Formula & Symmetry & Case & Functional & Remark & Net magnetic moment [μB/atom] \\
\hline
CsRb2MnO4 & I-42m & - & HSE & - & 0.25 \\
Fe-Ag compound Fe8Ag & I4/mmm, #139 & - & GGA-PBEsol & - & 2.17 \\
Fe-Au-In compound FeAu2In2 & P-3m1, #164 & - & GGA-PBEsol & - & 0.60 \\
Fe-Co-Ni compound Fe12Co3Ni & Pm-3m, #221 & - & DFT-LDA & - & 2.26 \\
iridium indium bismuth oxide IrIn2BiO8 & Cmmm, #65 & -0.8% biaxial strain in the (001) plane & BEEF-vdW & - & 0.15 \\
CaFeIrGe2 & I-4m2 & +1.5% biaxial strain in the (100) plane, other dimensions held & HSE & - & 0.65 \\
CdMn3Se2Te2 & R3m, #160 & at 2 GPa & GGA-PBEsol & not the ground state & 1.80 \\
rubidium praseodymium selenide RbPrSe2 & R-3m, #166 & at 1.5 GPa & r²SCAN & - & 0.50 \\
Ir-Ni compound IrNi5 & P-62m, #189 & at 16 GPa & rVV10+SOC & - & 0.50 \\
calcium manganese oxide CaMn2O5 & Pmmn, #59 & +1% uniaxial strain along [001] & GGA-PBEsol & - & 0.00 \\
Cr4Zn2CP & P-3m1, #164 & - & HSE & doubtful: it relaxed to a cell whose proportions differ from the given one's by over 8% & 1.33 \\
Fe6CN2 & P-31m & - & rSCAN & - & 1.37 \\
Sr2CoN2O8 & C2/m, #12 & at 4 GPa & r²SCAN & - & 0.23 \\
Mo-Co compound MoCo5 & Cmmm, #65 & +3% biaxial strain in the (100) plane, other dimensions held & BEEF-vdW & - & 0.93 \\
Ti-Nb-Co compound Ti4NbCo5 & P4/mmm, #123 & -1.6% biaxial strain in the (100) plane & rMS-RPBEl & doubtful & 0.43 \\
lithium manganese chloride Li2MnCl4 & I-42m, #121 & - & DD-r²SCANH & - & 0.71 \\